First-principles data

PdRhNiHf [Pmmm] by r2SCAN -> colour CIELAB (L*) 80, colour CIELAB (a*) -2, colour CIELAB (b*) -4, colour CIELAB (C*) 5
K3AgS2O8 [P-3m1] by r2SCAN -> nearest neighbours (S–O) 1.46 Å, nearest neighbours (Ag–O) 2.45 Å, nearest neighbours (K–O) 2.60 Å
PdY4TeSe2 [P2/m] by r²SCAN+rVV10 -> calculated band gap 0.0 eV
InAu4Ca2Si3 [P-4m2] by r2SCAN -> bulk modulus 94 GPa
In2CuSc [Cmcm] by r2SCAN -> volume 20 Å³/atom
Sn3Ga2Mg4 [P-1] by r2SCAN -> electrons per atom (filled shells, Ga 4s) 1.6, band centre from the Fermi level (filled shells, Ga 4s) -5.74 eV, electrons per atom (filled shells, Ga 4p) 2.6, band centre from the Fermi level (filled shells, Ga 4p) -3.08 eV, electrons per atom (filled shells, Sn 5s) 1.6, band centre from the Fermi level (filled shells, Sn 5s) -7.31 eV
C3H5N2O4PZn [P2_1/c] by r²SCAN+rVV10 -> energy above hull 124 meV/atom, cohesive energy 4.73 eV/atom, density 2.30 g/cm³
InRh5Sc2B2 [P4/mbm] by r2SCAN (remark: metallic, and in good metals electrons carry most of the heat) -> bulk over shear modulus 2.11, longitudinal sound speed 6.05 km/s, transverse sound speed 3.26 km/s, mean sound speed 3.64 km/s, Debye temperature 451 K, minimum lattice thermal conductivity 1.2 W/(m K)